First-principles data

* cobalt disilicide, open ledge with line direction [11-2] on the (111)-oriented surface, fluorite structure, unreconstructed, terrace ending in a whole Si-Co-Si layer, one layer high, from the vicinal (375) surface with terraces 9.4 Å wide, lowest-energy edge termination in PBEsol at midway chemical potentials, whose least coordinated atom is Si with 5 neighbours, with 1 more Si atom per period than the crystal and its terraces would have: RPBE on rescaled PBEsol geometries (remark: such dipoles came out smaller than the few measured ones) step dipole moment per period (positive if it lowers the work function) 0.275 D
* isolated slab with 10 metal-atom layers built from bulk P21/c Hf0.5Zr0.5O2 in the (011) orientation, Hf and Zr in alternate planes, bare: r²SCAN+rVV10 (remark: the same calculation in HSE06 missed its lab check; the k-mesh can miss a band edge) ionisation energy (from the bulk band edge, mean of both faces) 6.31 eV
* CH3NH2 on (131)-oriented C54 TiSi2 with a mixed Si/Ti terminating layer (crystal axes chosen so that a < b < c): optB88-vdW//rev-vdW-DF2 (remark: the same calculation in rev-vdW-DF2 missed its lab check) adsorption energy (negative if bound) -1.66 eV, formation energy (against CH4(g), NH3(g) and H2(g)) -0.63 eV
* SiBrI adsorbed on Si-terminated TiSi(210) (axes b < c < a): rev-vdW-DF2 (remark: this method missed its lab check) formation energy (against HBr(g), SiH4(g), HI(g) and H2(g)) -3.02 eV
* melt-quenched amorphous InGaZnO4 (quench rate 270 K/ps), In atom (bonded to 5 O at 2.09 to 2.19 Å), defect-free, quenched sample 7: HSE06 on r²SCAN geometries (remark: such values missed their lab check, which had only other elements; a learned potential made the glass) quadrupole coupling C_Q of ¹¹⁵In 231 MHz
* fluorinated monoclinic HfO2(-111), with 18.3 F per nm², N atom (bonded to 2 C and Si, and to Hf of the surface; one of 2 alike) of intact adsorbed SiMe2(NMe2)2, coverage 0.76 per nm²: PBEsol ΔSCF on r²SCAN+rVV10 geometries (remark: its lab check passed, but had no case like this; the surface is metastable, as it has a lower form; a bond of the surface opens) core-level N 1s binding energy (from the vacuum level of the adsorbate-free surface, calibrated to one measured line) 406.63 eV
* gaseous ZrO2, name: zirconium dioxide: B2GP-PLYP-D3(BJ)//ωB97X-D3(BJ) (remark: this method's mean absolute error is over its lab check's limit) adiabatic ionization energy 9.17 eV
* isolated neutral Al–Ta atom pair, lowest electronic state found, classical scattering by the repulsive part of the potential, by centre-of-mass energy: scalar-relativistic ωB97M-V (remark: not checked against measurements) momentum-transfer cross section (at 100 eV) 3.91 Å², momentum-transfer cross section (at 300 eV) 2.34 Å², momentum-transfer cross section (at 1000 eV) 1.19 Å², momentum-transfer cross section (at 3000 eV) 0.603 Å²
* extra La atom in organosilicate glass (SiCOH) whose bridges are one-quarter CH2, charge +3, mean over cells' lowest sites: r²SCAN (remark: the glass is a bond-switching model) Bader charge of La 2.31 e, net spin moment 0 μB
* isolated neutral Ni–Pd atom pair, lowest electronic state found, classical scattering by the repulsive part of the potential, by centre-of-mass energy: scalar-relativistic ωB97M-V (remark: not checked against measurements) momentum-transfer cross section (at 100 eV) 3.99 Å², momentum-transfer cross section (at 300 eV) 2.52 Å², momentum-transfer cross section (at 1000 eV) 1.40 Å², momentum-transfer cross section (at 3000 eV) 0.769 Å²
* gas-phase DI channel e⁻ + SiHCl2I → 2e⁻ + SiHCl2⁺ + I: PBE0-D3(BJ)//ωB97X-D3(BJ) (remark: not checked against measurements) thermochemical threshold energy at 0 K 11.00 eV
* ordered PbZr0.5Ti0.5O3 (R3m), P(i): DD-RSH-CAM (remark: the guest may have taken a host atom's site) distance from the P atom to its nearest neighbour, Ti (charge -3) 2.39 Å
* hydroxylated α-Al2O3(0001) slab bearing 15.3 bridging OH per square nanometer of surface, band of the bend of OH bonded to two Al and Hf (the higher in wavenumber of 2 such; 2 modes per cell) at the reacting site after the step O-HfCl3* + H2O → O-HfCl2(OH)* + HCl (earlier: HfCl4 binds at O-H and loses Cl as HCl), 1.4 nm² cell: GGA-PBEsol (remark: such values missed their lab check in r2SCAN+rVV10; the product may have lower forms) harmonic wavenumber (intensity-weighted mean) 1070 cm-1
* gaseous NbO(OH), name: hydroxooxoniobium: B2GP-PLYP-D3(BJ)//ωB97X-D3(BJ) (remark: not checked against measurements; a ground state's spin is unsure) adiabatic electron affinity 0.99 eV, anion vertical detachment energy 1.15 eV
* the reaction CCHCHCHCHC* + O* → CCHCHCCHC* + OH* on Ru(10-11): rev-vdW-DF2 (remark: not checked against measurements) reaction energy (each species adsorbed separately) 0.12 eV
* amorphous Si3N4 with 4.3 NH2 and 4.3 NH per nm², carrying the product of N-H* + WF6 → N-WF5* + HF, reaction WF5* + H2 → WHF4* + HF, 1.16 nm² cell: rev-vdW-DF2//r²SCAN+rVV10 (remark: not checked against measurements; its edge-sharing tetrahedra may be unusually reactive; one patch of a glass that a learned potential made; the precursor's own reaction is doubtful; the products lie above the transition state; the slab has a lower form) activation barrier (from the adsorbed state) 0.92 eV, transition-state energy (relative to the separated reactants) 0.83 eV